Calculated properties

r2SCAN+rVV10 gives orthorhombic ordered In2Se2.5S0.5 (No. 74) an incompressibility of 49 GPa. r2SCAN gives the (110) surface of MoO3 (P212121) (on: anion) an energy of adsorption Ead of H bound to an anion of -0.57 eV. the study of adsorption in HSE06 (starting from r2SCAN's structures) gives monoclinic Ti2Cu3LiO6 (100) (No. 12) (slab: large) an E_ads of CO (HSE06) of -0.25 eV. r2SCAN predicts that monoclinic HgAg2SiSe2S2 (No. 5) has a calculated minimum vertical gap between the valence and conduction bands of 0.81 eV.